First-principles data

crystal  method  highest Γ-point phonon frequency including LO-TO splitting [cm⁻¹]  ω$_{LO}$(q → 0) [cm⁻¹]  observed
rock-salt lithium hydride  HSE06+D3  1206  1206  zone-centre LO phonon 1120 cm⁻¹ (NaCl type, infrared reflectivity oscillator fit)